DD-r2SCAN gives Rh on Si's site in 3C-SiC (F-43m) (net spin 0 μB at charge +1 and 1 μB at charge 0) (remark: the carrier changes its orbital on the way; such barriers missed their lab check, and real ones can be far lower) a Marcus barrier for conduction-band electron capture by the +1 charge state of 0.18 eV, a ΔEb for hole capture, q = 0 (classical, from potential energy curves along the configuration coordinate) of 2.31 eV and a ΔEb for h⁺ capture (Marcus), initial charge state 0 of 1.89 eV. r²SCAN gives Re substituting for Ti (ReTi) in rutile TiO2 (total spin moment of 2 μB in the +1 charge state and 3 μB in the 0 charge state, with a metastable structure in the +1 charge state) (remark: depends on the cell's size) a mass-weighted lattice relaxation ΔQ between the +1 and 0 charge states of 1.47 amu^½ Å and a ΔR_max between charge states +1 and 0 of 0.07 Å. ωB97M-V/SMD//B3LYP-D4 with no outer waters gives [TiO(H2O)5]²⁺ + C3H6O3 = [Ti(C3H5O3)(OH)(H2O)3]²⁺ + 2 H2O (aqueous) (ligand, in any protonation state: L-lactate) (remark: not checked against measurements, and ωB97M-V/SMD's mean absolute error on binding constants is 9.3 log units) a logarithmic equilibrium constant log K at 25 °C of -0.4 and a ΔrG° at 25 °C of 2.2 kJ/mol. RPBE//rev-vdW-DF2 predicts that CH3CH2I* → C2H5* + I* on ethylbenzene-precovered Mo(110) (1.7 molecules/nm²) (1.75 nm² cell, PhEt: ethylbenzene) (remark: a structure isn't fully relaxed; the search may have missed a lower arrangement of the layer; any barrier to entering the layer is left out) has a transition-state energy relative to the gas-phase reactant of 0.26 eV.